Tl2Nb3Se6 (R32) | G₀W₀@r2SCAN | G0W0 band narrowing at the Fermi level (r2SCAN starting point) -2 % | G0W0 occupied bandwidth (r2SCAN starting point) 8.29 eV | G_0W_0(r²SCAN) QP spectral weight Z at the Fermi energy 0.649
In3Se2 (R-3m) | G₀W₀@r2SCAN | G0W0 band narrowing at the Fermi level (r2SCAN starting point) -4 % | G0W0 occupied bandwidth (r2SCAN starting point) 7.71 eV | G_0W_0(r²SCAN) QP spectral weight Z at the Fermi energy 0.732
Sr2ZrNb4O9 (P4/mmm) | G₀W₀@r2SCAN | G0W0 band narrowing at the Fermi level (r2SCAN starting point) -4 % | G0W0 occupied bandwidth (r2SCAN starting point) 9.03 eV | G_0W_0(r²SCAN) QP spectral weight Z at the Fermi energy 0.646
HfMoP (P-62m) | G₀W₀@r2SCAN | G0W0 band narrowing at the Fermi level (r2SCAN starting point) 2 % | G0W0 occupied bandwidth (r2SCAN starting point) 7.08 eV | G_0W_0(r²SCAN) QP spectral weight Z at the Fermi energy 0.715
HfTeSe (P3m1) | G₀W₀@r2SCAN | G0W0 band narrowing at the Fermi level (r2SCAN starting point) -20 % | G0W0 occupied bandwidth (r2SCAN starting point) 5.94 eV | G_0W_0(r²SCAN) QP spectral weight Z at the Fermi energy 0.74
Sr3In3Ga2 (Cmcm) | G₀W₀@r2SCAN | G0W0 band narrowing at the Fermi level (r2SCAN starting point) 0.00 % | G0W0 occupied bandwidth (r2SCAN starting point) 8.79 eV | G_0W_0(r²SCAN) QP spectral weight Z at the Fermi energy 0.707
Sr3As4O12 (Im-3m) | G₀W₀@r2SCAN | G0W0 band narrowing at the Fermi level (r2SCAN starting point) -6 % | G0W0 occupied bandwidth (r2SCAN starting point) 15.69 eV | G_0W_0(r²SCAN) QP spectral weight Z at the Fermi energy 0.707
Hf3ZnN (Pm-3m) | G₀W₀@r2SCAN | G0W0 band narrowing at the Fermi level (r2SCAN starting point) 2 % | G0W0 occupied bandwidth (r2SCAN starting point) 8.16 eV | G_0W_0(r²SCAN) QP spectral weight Z at the Fermi energy 0.707
Ca3YTi4O12 (Pm) | G₀W₀@r2SCAN | G0W0 band narrowing at the Fermi level (r2SCAN starting point) 12 % | G0W0 occupied bandwidth (r2SCAN starting point) 0.29 eV | G_0W_0(r²SCAN) QP spectral weight Z at the Fermi energy 0.513
Sn3Te4 (R-3m) | G₀W₀@r2SCAN | G0W0 band narrowing at the Fermi level (r2SCAN starting point) 0.00 % | G0W0 occupied bandwidth (r2SCAN starting point) 8.08 eV | G_0W_0(r²SCAN) QP spectral weight Z at the Fermi energy 0.712
Ba3Zn2As4 (C2/m) | G₀W₀@r2SCAN | G0W0 band narrowing at the Fermi level (r2SCAN starting point) -12 % | G0W0 occupied bandwidth (r2SCAN starting point) 5.34 eV | G_0W_0(r²SCAN) QP spectral weight Z at the Fermi energy 0.681
NaCl-type zinc selenide | G₀W₀@r2SCAN | G0W0 band narrowing at the Fermi level (r2SCAN starting point) -13 % | G0W0 occupied bandwidth (r2SCAN starting point) 6.23 eV | G_0W_0(r²SCAN) QP spectral weight Z at the Fermi energy 0.696